Calculated properties

## pair of neutral N and Lu atoms in vacuum, lowest electronic state found, relative to the separate atoms
scalar-relativistic CCSD(T) results
remark: not checked against measurements
pair potential V(r) at r = 0.6 Å: 408.5 eV
pair potential V(r) at r = 0.7 Å: 229.4 eV
pair potential V(r) at r = 0.8 Å: 128.7 eV
pair potential V(r) at r = 0.9 Å: 72.41 eV
pair potential V(r) at r = 1.3 Å: 5.960 eV
pair potential V(r) at r = 1.5 Å: -0.620 eV

## pair of neutral B and Sr atoms in vacuum, lowest electronic state found, relative to the separate atoms
scalar-relativistic ωB97M-V results
remark: not checked against measurements
pair potential V(r) at r = 0.125 Å: 8974.7 eV
pair potential V(r) at r = 0.15 Å: 6477.0 eV
pair potential V(r) at r = 0.2 Å: 3746.9 eV
pair potential V(r) at r = 0.25 Å: 2419.5 eV
pair potential V(r) at r = 0.3 Å: 1665.8 eV
pair potential V(r) at r = 0.35 Å: 1164.6 eV